Calculated properties

We ran DD-PBE0 on HSE06 geometries on a Si–B defect pair (SiC–BC) in diamond (C) (charge 0, spin 1/2, about C3v symmetry, nucleus: C with 4 C at 1.53 to 1.55 Å, 2.31 Å from the atom with the most spin, mean of 3 alike) and found that its isotropic ¹³C hyperfine coupling constant is 23.3 MHz, its axial component b of the carbon-13 hyperfine tensor (A∥ = a + 2b) is 5.89 MHz and its spin density integrated over the atom's Voronoi cell is 0.043 electrons.